CaRuO4F in C2/m, 99Ru Mössbauer spectrum | r2SCAN | chemical isomer shift of Ru relative to ruthenium metal 0.76 mm/s | Ru quadrupole coupling constant -1.11 mm/s | EFG Vzz (Ru) -14.3 ×10²¹ V/m² | (Vxx − Vyy)/Vzz at the Ru site 0.12
intermetallic Mg2Ga5 in I4/mmm | r2SCAN | EFG Vzz (Mg) -0.18 ×10²¹ V/m² | (Vxx − Vyy)/Vzz at the Mg site 0.29 | size of the Mg NMR quadrupolar coupling CQ 0.886 MHz | maximum magnesium nuclear quadrupole resonance (NQR) frequency 0.261 MHz
intermetallic RhPdBi2 in P-3m1 | r2SCAN | ρ × λ (worst axis) 13.2 ×10⁻¹⁶ Ω m²
Sc3NbMn8 in P1 | r2SCAN | PDOS(EF) of scandium 3d orbitals per eV per atom of Sc 0.84 | PDOS(EF) of niobium 4d orbitals per eV per atom of Nb 1.01 | PDOS(EF) of manganese 3d orbitals per eV per atom of Mn 0.57